crystal, case, theory, remark, result
the reaction CHCHCHC* → CHCHC* + CH* on Ru(10-11), -, harmonic transition-state theory on optB88-vdW//rev-vdW-DF2, the same calculation in rev-vdW-DF2 missed its lab check on barriers, "log10 k_fwd (s⁻¹) at 200 °C 4.9; log10 k_fwd (s⁻¹) at 300 °C 6.4; log10 k_fwd (s⁻¹) at 400 °C 7.4; log10 of the reverse rate constant in s⁻¹ at 300 °C, per site at unit coverages 1.8"
the reaction star-C4* → CCC* + C* on Si-terminated Mo3Si(110), star-C4: three bare carbon atoms around a fourth, harmonic transition-state theory on r2SCAN+rVV10//rev-vdW-DF2, the same calculation in rev-vdW-DF2 missed its lab check on barriers; the surface itself rearranges, "log10 k_fwd (s⁻¹) at 200 °C 10.7; log10 k_fwd (s⁻¹) at 300 °C 11.1; log10 k_fwd (s⁻¹) at 400 °C 11.5; log10 of the reverse rate constant in s⁻¹ at 300 °C, per site at unit coverages 5.7"
elementary step CNH2* → NH2* + C* on the Si-terminated (111) surface of C54-TiSi2, -, harmonic transition-state theory on optB88-vdW//rev-vdW-DF2, the same calculation in rev-vdW-DF2 missed its lab check on barriers, log10 k_fwd (s⁻¹) at 200 °C 8.6; log10 k_fwd (s⁻¹) at 300 °C 9.4; log10 k_fwd (s⁻¹) at 400 °C 10.0
elementary step CH3CO* + * → CH3C* + O* on Mo(110), -, harmonic transition-state theory on RPBE//rev-vdW-DF2, -, "log10 k_fwd (s⁻¹) at 200 °C 10.8; log10 k_fwd (s⁻¹) at 300 °C 11.2; log10 k_fwd (s⁻¹) at 400 °C 11.5; log10 of the reverse rate constant in s⁻¹ at 300 °C, per site at unit coverages -4.3"